First-principles data

formula, case, functional, remark, net Bader charge of the carbon atom in the ground state [e], "Bader charge on C in the core-hole state, including the charge of the hole [e]", Bader electron gain ΔN of the adsorbate in response to core ionization (overestimates the transferred charge), initial-state ΔBE(C 1s) range across like atoms (max − min) [eV]
"dried amorphous SiO2, with strained, exposed Si and 1.4 free OH per nm²", "C atom (bonded to 3 H and C; one of 4 alike) of intact adsorbed Hf(NEtMe)4, coverage 0.69 per nm²", r²SCAN on r²SCAN+rVV10 geometries, "one small patch, and a learned potential made the glass; the surface is metastable, as it has a lower form; at best metastable, as a reacted form is lower", 0.07, -1.10, 0.06, 0.55